Formula, Space group, Case, Functional, Remark, Result
single gas-phase pair of neutral Se and Br atoms, -, "lowest-energy state found, with respect to the isolated atoms", scalar-relativistic r2SCAN, not checked against measurements, interaction energy at a separation of 0.7 Å 597.3 eV; interaction energy at a separation of 0.8 Å 353.0 eV; interaction energy at a separation of 0.9 Å 221.1 eV; interaction energy at a separation of 1 Å 143.7 eV; interaction energy at a separation of 1.1 Å 94.69 eV; interaction energy at a separation of 1.2 Å 62.10 eV
pristine Ru(0001), -, "reaction HfCp(NMe2)3 → C11H22HfN3* + H* (by C-H scission; HfCp(NMe2)3 = (cyclopentadienyl)tris(dimethylamido)hafnium) at a full inhibitor layer of isopropanol (bound by iPrOH → C3H7O* + ½ H2; 3.8 per nm²), less one molecule per cell,, in-plane cell area 1.57 nm², pressure of the gas 10 Pa", transition-state theory on optB88-vdW//r2SCAN+rVV10, "not checked against measurements; an unconfirmed saddle; assumes that the H is carried off; the inhibitors move aside, over an unknown barrier; with estimated vibrations", "log10 of the site-normalized net reaction rate in s⁻¹ at 150 °C, with competing channels neglected 2.6; log10 of the site-normalized net reaction rate in s⁻¹ at 250 °C, with competing channels neglected 0.7; log10 of the site-normalized net reaction rate in s⁻¹ at 350 °C, with competing channels neglected -0.5"
"bare, unpassivated (110) NiAl", -, "C atom (bonded to 3 H and N; one of 8 alike) of intact adsorbed Sn(NMe2)4, adsorption density 1.08 nm⁻²", r2SCAN ΔSCF on r2SCAN+rVV10 geometries, "not checked against measurements; partly dissociated, with a bond stretched by over 18%", "vacuum-referenced C 1s binding-energy shift (using the adsorbate-free surface work function) relative to C bonded to 3 H and N in gaseous Sn(NMe2)4 -0.96 eV; C 1s core-level shift excluding final-state screening (vs. C coordinated to 3 H and one N in Sn(NMe2)4 gas, adsorbate-free substrate work function added) 1.28 eV; final-state (screening) part of the C 1s shift (relative to C bonded to 3 H and N in gaseous Sn(NMe2)4, after adding the adsorbate-free surface's work function) -2.24 eV"
amorphous oxide with a metal composition of In:Ga:Zn = 1:2:1, -, "O atom (bonded to 1 In and 2 Ga; 2.56 Å from the defect) at an O vacancy (charge +2; the missing O was bonded to 3 Ga; nearest metals Ga at 2.5 Å, Ga at 2.6 Å, Ga at 2.8 Å, Zn at 3.5 Å and Ga at 3.6 Å)", LAK on r2SCAN geometries, such values missed their lab check; a learned potential made the glass; includes a lasting rearrangement of the glass, ¹⁷O C_Q 4.81 MHz
removal of one neutral hydrogen atom from gaseous SiH₂(CF₃)⁻ to leave SiH(CF₃)⁻, -, -, ωB97M-V//ωB97X-D3(BJ), not checked against measurements, D(0 K) 3.35 eV
single gas-phase pair of neutral S and Lu atoms, -, "lowest-energy state found, with respect to the isolated atoms", scalar-relativistic MP2, not checked against measurements, interaction energy at a separation of 2 Å -4.595 eV
dissociative ionization of gaseous TeO₂Br₂ into TeOBr₂ + O⁺ + 2 e⁻ by electron impact, -, -, CCSD(T)//ωB97X-D3(BJ), not checked against measurements, "Eth (thermochemical, 0 K) 15.68 eV"
α-quartz O₂Si, -, "P_Si–P_Si, charge +1, spin 1/2, about C1 symmetry, nucleus: Si with 4 O at 1.60 to 1.64 Å, 3.01 Å from the atom with the most spin", r2SCAN on HSE06 geometries, this charge is never the stable one; the isotropic part lacks core polarization, A_iso(²⁹Si) 2.86 MHz; anisotropic part b of the silicon-29 hyperfine interaction (where A∥ = a + 2b) -0.80 MHz
"EtI adsorbed on hydroxylated α-Al2O3(0001), with 15.3 bridging OH per nm²", -, 0.73 intact molecules per nm², RPBE-D3//r2SCAN+rVV10, not checked against measurements, ΔE_ads (negative means binding) -0.57 eV
gaseous MnI(CO)3, -, name: tricarbonyliodomanganese, ωB97M-V//ωB97X-D3(BJ), not checked against measurements; a ground state's spin is unsure, EA (adiabatic) 2.07 eV
gaseous WO2I2, -, name: diiododioxotungsten, B2GP-PLYP-D3(BJ)//ωB97X-D3(BJ), "not checked against measurements; probably a little low, as the bonds to iodine come out too short", vertical electron affinity (VEA) 1.72 eV; first VDE of the corresponding monoanion 2.52 eV
Ni(Me-amd) adsorbed on Ni/Si-terminated NiSi(111), -, "Me-amd: N,N'-dimethylacetamidinate", RPBE//rev-vdW-DF2, the same calculation in rev-vdW-DF2 missed its lab check, "formation energy relative to Ni(s), CH₄(g), NH₃(g) and H₂(g) 3.68 eV"
amorphous InGaZnO₄ with a low mass density of 4.75 g cm⁻³, -, "O atom (bonded to 1 In and 2 Ga; 3.07 Å from the defect) at interstitial H (charge +1; as a hydroxyl; nearest metals Ga at 2.4 Å, In at 2.7 Å, Ga at 3.3 Å, Zn at 3.5 Å and Ga at 3.7 Å)", HSE06 on r2SCAN geometries, such values missed their lab check; a learned potential made the glass, ¹⁷O C_Q 5.32 MHz
AsGa, F4̄3m, "1/6[112̄](111) slip, glide set, ε∥ = +2% (biaxial, in the slip plane, tension positive)", PBEsol on r2SCAN geometries, not checked against measurements, "unstable stacking energy, atoms relaxed only perpendicular to the fault plane 1188 mJ/m²; generalized stacking fault energy (GSFE) at the end of the slip path, relaxed only normal to the fault plane 59.6 mJ/m²"
clean m-HfO₂(1̄11) surface with an adsorbed Co_6 cluster, -, "most stable configuration found, no reaction with the surface", rev-vdW-DF2, the same calculation in r2SCAN+rVV10 missed its lab check; a cluster changed between flat and heaped in this method; the flat form isn't level, formation energy per atom with respect to bulk metal 1.73 eV; energy released per atom on forming the adsorbed cluster from free gas-phase atoms (positive if exothermic) 3.44 eV; dissociation energy into adsorbed 4-atom and 2-atom clusters 2.23 eV; dissociation energy into adsorbed 3-atom and 3-atom clusters 2.12 eV
W at the Σ13 (510)[001] symmetric tilt grain boundary in bcc Mo, -, "substituting for Mo, 3.95 solute atoms per nm²", LAK + Landauer transport, the same calculation in r2SCAN missed its lab check on pure metals' clean boundaries; the solute hardly binds there; the solute's site lies off the boundary plane; may not be converged, "change in specific resistance relative to the clean grain boundary 0.027 fΩ m²; resistance–area product (RA) 0.651 fΩ m²; R̄ 43.8 %; area-normalised Landauer conductance, G/A 0.6720 ×10¹⁵ S/m²"